## gas-phase dissociative ionization e⁻ + AlMe(SiH3) → AlMe + SiH3⁺ + 2 e⁻
PBE0-D3(BJ)//ωB97X-D3(BJ) results
remark: not checked against measurements
thermochemical threshold energy at 0 K: 9.82 eV

## polar orthorhombic (Pca21) ZrO2 with Y on 6.25% of the cation sites and compensating vacancies on 1.56% of the O sites, with the dopants filling adjacent cation planes in turn, normal to the polar phase's c axis, stress-free, Zr30Y2O63 cell, uniform polarization reversal with the polar and spacer layers swapping roles
HSE06 on r²SCAN+rVV10 geometries results
remark: not checked against measurements
switching barrier: 29.4 meV per formula unit

## Sc-doped wurtzite GaN with Sc on 33.3% of cation sites, (0001) layer under equibiaxial strain of -1%, one Ga32Sc16N48 special quasi-random cell, domain-wall-free polarity inversion through the h-BN-like layered structure
r²SCAN+rVV10 results
spontaneous polarization (half the charge switched along c): 121.7 μC/cm²
mean travel of the anions relative to the cations: 1.240 Å
effective charge of an anion over its travel: -2.97 e

## a-InGaZnO4, hydroxyl's H at an O vacancy holding two H (charge +2)
LAK on r²SCAN geometries results
remark: such values missed their lab check, which had only other elements; a learned potential made the glass; some sites aren't minima in HSE06; some sites include a lasting rearrangement of the glass
size of the quadrupole coupling C_Q of ²H (mean over 15 sites): 0.217 MHz
size of the quadrupole coupling C_Q of ²H (lowest of 15 sites): 0.097 MHz
size of the quadrupole coupling C_Q of ²H (highest of 15 sites): 0.312 MHz
scatter (1σ) of the size of the quadrupole coupling C_Q of ²H (over 15 sites): 0.068 MHz
size of the quadrupole coupling C_Q of ²H (mean over the 4 sites where its O is bonded to 1 In and 1 Ga): 0.167 MHz
size of the quadrupole coupling C_Q of ²H (mean over the 3 sites where its O is bonded to 1 In, 1 Ga and 1 Zn): 0.246 MHz